Computed values

crystal; system; method; remark; result
phosphorus impurity at the CSL Σ9 (221)[1-10] symmetric tilt boundary in fcc rhodium; Rh-site substitution, d = 0.9 Å from the GB plane, GB area per solute 0.87 nm²; DFT-r2SCAN; "this method missed its lab check; the solute relaxes over 1 Å off that site"; impurity segregation energy with respect to the substitutional position in bulk Rh (negative = attractive) -0.63 eV
Mn segregant at the coincidence interface between Rh(111) and β-Si3N4(0001); solute on an Rh site 1.1 Å from the interface, one per 1.56 nm², 25:3 cell match, 30° rotation, Si3N4 strain 2% and 2%; DFT-r2SCAN; "not checked against measurements; an idealized interface, with no sites tried inside the Si3N4"; impurity segregation energy with respect to the substitutional position in bulk Rh (negative = attractive) -0.32 eV
P segregant at the Ta-terminated Rh(111)/WC-type TaN(0001) coincidence interface; solute on an Rh site 1.3 Å from the interface, one per 1.00 nm², 16:13 cell match, 13.9° rotation, TaN strain 1.5% and 1.5%; DFT-r2SCAN; "not checked against measurements; an idealized interface, with no sites tried inside the TaN"; impurity segregation energy with respect to the substitutional position in bulk Rh (negative = attractive) -0.71 eV
interfacial W in the Rh(111)/Ti-TiN(111) coincidence interface (Ti-terminated TiN); one solute atom per 1.00 nm², with TiN strained -0.4% and -0.4% to fit a 16:13 surface-cell match at 13.9° rotation; RPBE; "not checked against measurements; an idealized interface, with no sites tried inside the TiN"; E_seg at the most favorable segregation site, relative to a substitutional site in bulk Rh (negative if bound) 0.21 eV
P at the metal/ceramic-type coincidence boundary joining Rh(111) to the Si-terminated (111) face of 3C-SiC; substitution at the most compressed Rh site, coverage one solute per 0.75 nm², 4 and 3 surface cells matched, relative rotation 30°, SiC strained 0.7% and 0.7%; DFT-r2SCAN; "not checked against measurements; an idealized interface, with no sites tried inside the SiC"; impurity segregation energy with respect to the substitutional position in bulk Rh (negative = attractive) -0.17 eV
F at the coincidence interface of Rh(111) with two sheets of graphene; most stable interstitial site, one solute atom per 0.81 nm², matched at 13:16 surface cells, rotated by 13.9°, graphene strained by -1.6% and -1.6%; r²SCAN+rVV10; "not checked against measurements; an idealized interface, with no sites tried inside the graphene"; impurity segregation energy with respect to the substitutional position in bulk Rh (negative = attractive) -3.22 eV
Mg at the Rh(111)/α-Al2O3(0001) coincidence interface with Al-terminated α-Al2O3; one solute atom per 0.75 nm², with Al2O3 strained -2.2% and -2.2% to fit a 3:1 surface-cell match at 30° rotation; DFT-r2SCAN; "not checked against measurements; an idealized interface, with no sites tried inside the Al2O3; the cell's two interfaces act on each other across the thin layer; a lower structure may exist; a lower, rearranged form isn't counted; the host has moments that may be an artifact"; E_seg at the most favorable segregation site, relative to a substitutional site in bulk Rh (negative if bound) -0.42 eV